With optB88-vdW, we obtain for CsLi2SbBr6 (R-3) (remark: without LO-TO splitting) a highest zone-center phonon frequency of 298 cm-1.
Calculations on ZnGe2O5 (C2/c) with DFT (PBEsol) (remark: without LO-TO splitting) yield a highest zone-center phonon frequency of 855 cm-1.
With DFT (PBEsol), we obtain for Sc₄PAsBi₂ (#10) (remark: without LO-TO splitting) a highest zone-center phonon frequency of 300 cm-1.
Calculations on Cs₃TaS₄ (#217) with PET-OMat-S (machine-learned potential) (remark: without LO-TO splitting) yield a highest zone-center phonon frequency of 413 cm-1.
Calculations on L12 TiRh₃ (uniaxial [001] strain of +1.5%) with HSE06 hybrid DFT (remark: without LO-TO splitting) yield a highest zone-center phonon frequency of 232 cm-1.
Calculations on MgB₂SiO₆ (#148) with PET-MAD-S 1.6 (machine-learned potential) (remark: without LO-TO splitting) yield a highest zone-center phonon frequency of 1245 cm-1.
Calculations on Ca₃AlO (#221) with HSE03 (remark: without LO-TO splitting) yield a highest zone-center phonon frequency of 281 cm-1.
Calculations on NiAu₈ (#139) with DFT (PBEsol) (remark: without LO-TO splitting) yield a highest zone-center phonon frequency of 153 cm-1.